Simulation summary

amorphous HfO2 with 6.7×10¹⁴ OH/cm², reaction [C4H10O3P]H* + HfI4 → [C4H10O3P]HfI3* + HI at a full inhibitor layer of butylphosphonic acid (bound by BuPO3H2 + OH* → PC4H10O3* + H2O; 3.3 per nm²), 1.19 nm² periodic slab, gas held at 10 Pa | transition-state theory on HSE06-D3(BJ)//r²SCAN+rVV10 (remark: not checked against measurements; from a constrained structure, not a true saddle; one patch of a glass that a learned potential made; the top may be a constrained point on the way into the layer; with estimated vibrations) | Arrhenius activation energy of the reaction from the adsorbed state (250 °C): 0.20 eV | log10 of the rate constant of the reaction from the adsorbed state in s⁻¹ (250 °C): 10.2 | log10 of the reverse rate constant in s⁻¹ (250 °C): 6.0 | log10 of the reaction probability per collision (250 °C): -0.7
bare (110) face of tungsten, reaction Hf(MeCp)2Me(OMe) → Hf(MeCp)2(OMe)* + Me* (Hf(MeCp)2Me(OMe) = methoxo(methyl)bis(methylcyclopentadienyl)hafnium) at a full inhibitor layer of trimethoxy(propyl)silane (bound by Si(nPr)(OMe)3 → SiC5H13O2* + CH2O* + ½ H2; 2.0 per nm²), less one molecule per cell,, 1.48 nm² periodic slab, gas held at 10 Pa | transition-state theory on optB88-vdW//r²SCAN+rVV10 (remark: not checked against measurements; from a constrained structure, not a true saddle; the reference layer relaxed to a lower form; with estimated vibrations) | Arrhenius activation energy of the reaction from the adsorbed state (250 °C): 0.61 eV | log10 of the rate constant of the reaction from the adsorbed state in s⁻¹ (250 °C): 7.2 | log10 of the forward rate per site in s⁻¹, ignoring the reverse reaction (250 °C): 4.1
amorphous Al2O3 with 7.2×10¹⁴ OH/cm², reaction O-H* + MoO2Cl2 → O-MoO2Cl* + HCl at a full inhibitor layer of trichloro(propyl)silane (bound by Si(nPr)Cl3 + H* → SiC3H7Cl2* + HCl; 2.7 per nm²), 1.11 nm² periodic slab, gas held at 10 Pa | transition-state theory on optB88-vdW//r²SCAN+rVV10 (remark: not checked against measurements; from a constrained structure, not a true saddle; one patch of a glass that a learned potential made; the slab has a lower form; with estimated vibrations) | Arrhenius activation energy of the reaction from the adsorbed state (400 °C): 1.05 eV | log10 of the rate constant of the reaction from the adsorbed state in s⁻¹ (400 °C): 3.5 | log10 of the reaction probability per collision (400 °C): -7.5
methyl-terminated amorphous SiO2 with residual OH (2.8 Si-CH3 and 1.4 OH per nm²), a model of SiOCH, reaction O-H* + SiMe3Cl → O-SiMe3* + HCl (SiMe3Cl = chlorotrimethylsilane), 1.45 nm² periodic slab, gas held at 10 Pa | transition-state theory on rev-vdW-DF2//r²SCAN+rVV10 (remark: this method missed its lab check on sticking probabilities; one patch of a glass that a learned potential made; the slab may have a lower form) | Arrhenius activation energy of the reaction from the adsorbed state (250 °C): 1.29 eV | log10 of the rate constant of the reaction from the adsorbed state in s⁻¹ (250 °C): -0.8 | log10 of the reverse rate constant in s⁻¹ (250 °C): -1.7 | log10 of the reaction probability per collision (250 °C): -12.6
bare Ru(10-10), reaction aniline → C6H6N* + H* (by C-H scission), 0.92 nm² cell, gas at 10 Pa | transition-state theory on r²SCAN+rVV10 (remark: this method missed its lab check on sticking probabilities; r2SCAN+rVV10's magnetism here may be an artefact) | Arrhenius activation energy of the reaction from the adsorbed state (250 °C): 0.18 eV | log10 of the prefactor of the reaction from the adsorbed state in s⁻¹ (250 °C): 13.1 | log10 of the rate constant of the reaction from the adsorbed state in s⁻¹ (250 °C): 11.3 | log10 of the reverse rate constant in s⁻¹ (250 °C): 6.1 | log10 of the reaction probability per collision (250 °C): 0.0
β-Si3N4(0001) with 6.0 × 10¹⁴ cm⁻² OH and 6.0 × 10¹⁴ cm⁻² NH, reaction O-H* + Hf(NMe2)4 → O-Hf(NMe2)3* + HNMe2 (Hf(NMe2)4 = tetrakis(dimethylamido)hafnium) at a full inhibitor layer of (dimethylamino)trimethylsilane (bound by SiMe3(NMe2) + H* → SiC3H9* + C2H7N; 2.0 per nm²), 1.50 nm² periodic slab, gas held at 10 Pa | transition-state theory on rev-vdW-DF2//r²SCAN+rVV10 (remark: not checked against measurements; from a constrained structure, not a true saddle; the slab has a lower form; with estimated vibrations) | Arrhenius activation energy of the reaction from the adsorbed state (250 °C): 1.34 eV | log10 of the rate constant of the reaction from the adsorbed state in s⁻¹ (250 °C): -0.5 | log10 of the reverse rate constant in s⁻¹ (250 °C): 12.1 | log10 of the reaction probability per collision (250 °C): -16.3
bare (111) face of copper, reaction SiH3(NiPr2) → C6H16NSi* + H* (by C-H scission; SiH3(NiPr2) = (diisopropylamino)silane) at a full inhibitor layer of aniline (bound by aniline → C6H6N* + ½ H2; 5.4 per nm²), 1.48 nm² periodic slab, gas held at 10 Pa | transition-state theory on optB88-vdW//r²SCAN+rVV10 (remark: not checked against measurements; a surface atom is drawn up, over an unknown barrier; from a constrained structure, not a true saddle; with estimated vibrations) | Arrhenius activation energy of the reaction from the adsorbed state (250 °C): 3.07 eV | log10 of the rate constant of the reaction from the adsorbed state in s⁻¹ (250 °C): -17.2 | log10 of the reaction probability per collision (250 °C): -30.3
bare (110) face of molybdenum, reaction [C6H5N]H* + MoO2Br2 → [C6H5N]MoO2Br* + HBr at a full inhibitor layer of aniline (bound by aniline → C6H6N* + ½ H2; 2.6 per nm²), 1.54 nm² periodic slab, gas held at 10 Pa | transition-state theory on r²SCAN+rVV10 (remark: not checked against measurements; with estimated vibrations) | Arrhenius activation energy of the reaction from the adsorbed state (400 °C): 1.90 eV | log10 of the prefactor of the reaction from the adsorbed state in s⁻¹ (400 °C): 13.2 | log10 of the rate constant of the reaction from the adsorbed state in s⁻¹ (400 °C): -1.0 | log10 of the reverse rate constant in s⁻¹ (400 °C): 6.3 | log10 of the reaction probability per collision (400 °C): -9.6
pristine TiN(100), reaction [C5H7O2]* + Hf(NMe2)4 → NMe2* + [C5H7O2]Hf(NMe2)3* (Hf(NMe2)4 = tetrakis(dimethylamido)hafnium) at a full inhibitor layer of acetylacetone (enol) (bound by Hacac → C5H7O2* + ½ H2; 3.4 per nm²), less one molecule per cell,, 1.78 nm² periodic slab, gas held at 10 Pa | transition-state theory on optB88-vdW//r²SCAN+rVV10 (remark: not checked against measurements; with estimated vibrations) | Arrhenius activation energy of the reaction from the adsorbed state (250 °C): 1.63 eV | log10 of the rate constant of the reaction from the adsorbed state in s⁻¹ (250 °C): -7.9 | log10 of the forward rate per site in s⁻¹, ignoring the reverse reaction (250 °C): -15.2
bare (111) face of platinum, reaction Ru(tmm)(CO)3 → Ru(tmm)(CO)2* + CO* (Ru(tmm)(CO)3 = tricarbonyl(trimethylenemethane)ruthenium) at a full inhibitor layer of acetylacetone (enol) (bound by Hacac → C5H7O2* + ½ H2; 2.4 per nm²), less one molecule per cell,, 1.67 nm² periodic slab, gas held at 10 Pa | transition-state theory on r²SCAN+rVV10 (remark: not checked against measurements; with estimated vibrations) | Arrhenius activation energy of the reaction from the adsorbed state (250 °C): 0.23 eV | log10 of the prefactor of the reaction from the adsorbed state in s⁻¹ (250 °C): 13.1 | log10 of the rate constant of the reaction from the adsorbed state in s⁻¹ (250 °C): 10.9 | log10 of the reverse rate constant in s⁻¹ (250 °C): 11.7 | log10 of the forward rate per site in s⁻¹, ignoring the reverse reaction (250 °C): 4.2
amorphous TiO2 with 4.1×10¹⁴ OH/cm², reaction O-H* + MoO2Cl2 → O-MoO2Cl* + HCl at a full inhibitor layer of butylphosphonic acid (bound by BuPO3H2 + OH* → PC4H10O3* + H2O; 3.4 per nm²), less one molecule per cell,, 1.46 nm² periodic slab, gas held at 10 Pa | transition-state theory on HSE06-D3(BJ)//r²SCAN+rVV10 (remark: not checked against measurements; a lower path may exist; an unconfirmed saddle; one patch of a glass that a learned potential made; the reference layer relaxed to a lower form; with estimated vibrations) | Arrhenius activation energy of the reaction from the adsorbed state (400 °C): 1.32 eV | log10 of the rate constant of the reaction from the adsorbed state in s⁻¹ (400 °C): 3.4 | log10 of the reaction probability per collision (400 °C): -8.6
NH2/NH3-terminated AlN(0001), with NH2 on 3/4 and NH3 on 1/4 of the topmost Al atoms, reaction N-H* + MoO2(acac)2 → N-MoO(OH)(acac)2* (MoO2(acac)2 = bis(acetylacetonato)dioxomolybdenum), 1.00 nm² periodic slab, gas held at 10 Pa | transition-state theory on HSE06-D3(BJ)//r²SCAN+rVV10 (remark: r2SCAN+rVV10 missed its lab check on sticking probabilities; a higher saddle may lie on the way; crowded by its periodic images; other bonds change too; the polar slab has an unscreened field; with estimated vibrations) | Arrhenius activation energy of the reaction from the adsorbed state (250 °C): 1.23 eV | log10 of the rate constant of the reaction from the adsorbed state in s⁻¹ (250 °C): -0.8 | log10 of the reverse rate constant in s⁻¹ (250 °C): 3.5 | log10 of the forward rate per site in s⁻¹, ignoring the reverse reaction (250 °C): -6.3
a-Si2N2O with mixed termination (1.7 NH2 + 3.4 OH + 3.4 NH per nm²), reaction N-H* + Ge2H6 → N-GeH3* + GeH4, 1.18 nm² periodic slab, gas held at 10 Pa | transition-state theory on rev-vdW-DF2//r²SCAN+rVV10 (remark: this method missed its lab check on sticking probabilities; a higher saddle may lie on the way; an approximate top, which may be no true saddle; its edge-sharing tetrahedra may be unusually reactive; one patch of a glass that a learned potential made; the slab has a lower form; with estimated vibrations) | Arrhenius activation energy of the reaction from the adsorbed state (250 °C): 1.61 eV | log10 of the rate constant of the reaction from the adsorbed state in s⁻¹ (250 °C): -3.6 | log10 of the reverse rate constant in s⁻¹ (250 °C): 0.6 | log10 of the reaction probability per collision (250 °C): -16.7
hydroxylated m-ZrO2(-111) slab carrying 4.5 bridging OH per nm², reaction Hf(NO3)4 → Hf(NO3)3* + NO3*, 1.33 nm² periodic slab, gas held at 10 Pa | transition-state theory on ωB97M-V//r²SCAN+rVV10 (remark: r2SCAN+rVV10 missed its lab check on sticking probabilities; a higher saddle may lie on the way; includes a rearrangement of the surface; the adsorbed molecule has a nearly broken bond) | Arrhenius activation energy of the reaction from the adsorbed state (250 °C): 0.86 eV | log10 of the rate constant of the reaction from the adsorbed state in s⁻¹ (250 °C): 5.5 | log10 of the forward rate per site in s⁻¹, ignoring the reverse reaction (250 °C): 4.0
Si(100)-(2×1), with one H on each dimer atom, carrying the product of Si-H* + MoCl5 → Si-MoCl4* + HCl, reaction MoCl4* + H2 → MoHCl3* + HCl, 1.18 nm² cell, gas at 10 Pa | transition-state theory on r²SCAN+rVV10 (remark: not checked against measurements) | Arrhenius activation energy of the reaction from the adsorbed state (250 °C): 0.76 eV | log10 of the prefactor of the reaction from the adsorbed state in s⁻¹ (250 °C): 9.2 | log10 of the rate constant of the reaction from the adsorbed state in s⁻¹ (250 °C): 1.9 | log10 of the reverse rate constant in s⁻¹ (250 °C): 11.0 | Arrhenius activation energy of desorption of the gaseous product (250 °C): 0.15 eV | log10 of the prefactor of desorption of the gaseous product in s⁻¹ (250 °C): 13.9
bare C54-TiSi2(001), reaction HfCl4 → HfCl4* (between the inhibitors) at a full inhibitor layer of (dimethylamino)trimethylsilane (bound by SiMe3(NMe2) → SiC3H9* + C2H6N*; 1.3 per nm²), 1.57 nm² cell, gas at 10 Pa | transition-state theory on optB88-vdW//r²SCAN+rVV10 (remark: not checked against measurements; from a constrained structure, not a true saddle; the inhibitors move aside, over an unknown barrier; the slab has a lower form; the top may be a constrained point on the way into the layer; with estimated vibrations) | Arrhenius activation energy of the reaction from the adsorbed state (250 °C): 0.07 eV | log10 of the rate constant of the reaction from the adsorbed state in s⁻¹ (250 °C): 12.8 | log10 of the reverse rate constant in s⁻¹ (250 °C): -1.2 | log10 of the reaction probability per collision (250 °C): -0.1